Simulation summary

[vdW-DF2] Cr2TiSe4 in C2/m (remark: doubtful: it includes the strain energy of another functional's geometry): heat of formation = -0.65 eV/atom
[LDA (VWN)] EuLiTeF in P4/nmm, no. 129: magnetic moment per atom = 1.75 μ_B/atom